Simulation summary

| Crystal | Case | Method | Remark | per-atom dissociation energy of the supported cluster into isolated adatoms [eV] | Energy to remove one atom from the cluster as an isolated adatom [eV] |
|---|---|---|---|---|---|
| Ti_2 cluster supported on a WS2 monolayer | lowest form found, unreacted with the surface | PBEsol | the same calculation in r2SCAN+rVV10 missed its lab check; the intact adatom is only metastable; rests on an intact structure that is metastable against reacting with the surface | 0.82 | 1.64 |